DFT results

crystal; space group; system; method; remark; semilocal electron affinity [eV]; semilocal ionisation energy [eV]
Ac2GaN3; P21/c; (100) surface; r2SCAN+rVV10; about 1.4 eV more on a face of like energy; 0.43; 2.30
AgIn2SbTe2 (001); I-4m2, #119; -; r2SCAN+rVV10; -; 4.60; 4.83
Cd(OH)Cl (cadmium chloride hydroxide); P6_3mc, #186; (10-10) facet; r2SCAN+rVV10; -; 4.68; 7.77
La2Zr2O7; Fd-3m; (211) surface; DFT (r2SCAN); -; 1.04; 5.65